V2FeS4 (C2/m, No. 12)
functional: r²SCAN
formation energy per atom: -0.96 eV atom⁻¹

La3CoAl3Sn2 (P31m, No. 157), neutral aluminum vacancy, 27-atom host supercell, chemical potentials taken from the elemental phases
functional: SevenNet-l3i5 (machine-learned potential)
ΔEf: 0.89 eV

MgWSe4 (P2/c, No. 13)
functional: AM05
electronic density of states near the Fermi level (within about 0.4 eV): 0.297 states/eV per atom

SnGeSeTe (010) surface (Cc, No. 9), 12.6 Å thick layer
functional: MACE-MPA-0 (machine-learned potential)
E_surf: 0.17 J/m2

scheelite-type SrMoO4 (I41/a, No. 88), chromium at the molybdenum position, site fraction 1/4
functional: HSE06
a-axis length: 5.375 Å
c: 12.13 Å
average bond length at the dopant site (4 nearest neighbors): 1.633 Å
volume change per atom: -1.079 %

NbMo2RuN4 (P3m1), neutral Nb vacancy, 32-atom cell
functional: optB88-vdW
electronic density of states near the Fermi level (within about 0.4 eV): 0.547 states/eV per atom

LaPtGa2 (Cmcm), (001) surface, 8.6 Å film
functional: optB88-vdW
work function Φ: 3.98 eV

ordered Mo0.5W2.5Si (P-4m2, No. 115)
functional: PET-OMat-S (machine-learned potential)
K0: 274 GPa

VNbO4 (C2/c, No. 15), neutral oxygen vacancy (3-fold site), 24 atoms per supercell
functional: TASK
total magnetization of the cell: 8 μ_B
maximum atom-resolved spin moment: 2.375 μ_B

SrIn2Ge2O8 (P-3, No. 147)
functional: HLE17
electron band mass: 0.49 m_0

CoPd (P-3m1, No. 164)
functional: HSE06
magnetization M: 1.17 μB/atom
experimental value: CoPd (Fm-3m): saturation moment per atom 1.16 μB (extrapolated to 0 K and infinite field, magnetic induction)

In2Ga3Al3Sb8 (P1, No. 1), neutral indium-on-aluminum antisite defect (site 2 of 3), 32-atom host supercell, chemical potentials taken from the elemental phases
functional: HSE06
ΔEf: 0.21 eV

CaW2B6 (Immm, No. 71), aluminum at the boron position (8-fold site), site fraction 1/18
functional: PBEsol
electronic density of states near the Fermi level (within about 0.4 eV): 0.295 states/eV per atom

ordered In0.5Al0.5Sb (Pm, No. 6), neutral aluminum vacancy (site 1 of 3), 48-atom host supercell, chemical potentials taken from the elemental phases
functional: PET-MAD-S 1.6 (machine-learned potential)
ΔEf: 2.52 eV

Sc2Ag3Ga2 (110) surface (Cmmm, No. 65), 12.0 Å thick layer
functional: MACE-MPA-0 (machine-learned potential)
E_surf: 1.07 J/m2

Ga2Al2N3As (Cm), neutral Al-on-Ga antisite (site 4 of 4), 32-atom cell
functional: r²SCAN
remark: doubtful: the result may have an error that comes from the set-up or the analysis
average outward relaxation of the first-neighbor shell around the defect: -0.057 Å